Simulation summary

r2SCAN+rVV10 predicts that the reaction O-H* + Hf(OiPr)4 → O-Hf(OiPr)3* + iPrOH (Hf(OiPr)4 = tetraisopropoxohafnium) at a full inhibitor layer of (dimethylamino)trimethylsilane (bound by SiMe3(NMe2) + H* → SiC3H9* + C2H7N; 2.5 per nm²), less one molecule per cell, on amorphous HfO₂ with 6.7 OH/nm² (1.19 nm² cell) (remark: one patch of a glass that a learned potential made) has a partial charge of the reacting Hf atom at the transition state from Bader analysis of 2.67 e.